Simulation summary

r2SCAN+rVV10 gives NaCl-type MgO with 4 Al on Mg sites and 2 vacant Mg sites in 16 formula units (lowest arrangement found, stress-free, space group C2/m) (remark: not checked against measurements) an average Al–ligand bond length of 1.922 Å, a shortest bond distance involving aluminum of 1.793 Å, an effective co-ordination number of aluminum of 5.5, a maximum displacement d_max of Al from its ideal site of 0.05 Å, an average Mg–ligand bond length of 2.066 Å and a shortest bond distance involving magnesium of 1.943 Å.